First-principles data

Task: estimate the PBEsol result for ordered Hg0.25Zn0.75S (P-4m2) (remark: without LO-TO splitting).
Answer: highest zone-center phonon 320 cm-1

Q: What does r²SCAN give for ordered Si0.875Sn0.125 (I-42m) (remark: without LO-TO splitting)?
A: The highest zone-center phonon is 506 cm-1.

Task: estimate the PET-OMat-S (machine-learned potential) result for PdPt2Pb2 (R-3m) (remark: without LO-TO splitting).
Answer: highest zone-center phonon 142 cm-1

Task: estimate the PBEsol result for Li3CeBi2 (P-3m1) (-1.5% (10-10) biaxial strain) (remark: without LO-TO splitting).
Answer: highest zone-center phonon 378 cm-1